Computed values

A Ge-for-Si substitution (Ge_Si) in ZrSi2 in #63 (most stable of the symmetry-inequivalent sites, chemical-potential limits from the pure elements or the onset of spontaneous vacancies, other compounds neglected) was studied in PBEsol on r2SCAN geometries (remark: not checked against measurements), where its solution energy (Zr-rich, Ge from bulk Ge) equals -1.02 eV and its solution energy (Si-rich, Ge from bulk Ge) equals 0.11 eV.
Within r²SCAN, Si substituting for Ti at the Σ3 (112)[1-10] symmetric tilt grain boundary in rock-salt TiN (most open Ti substitutional site, solute coverage 1/0.88 nm⁻²) (remark: not checked against measurements) is found to have a segregation energy from a substitutional site in bulk TiN (negative if bound) of 0.61 eV.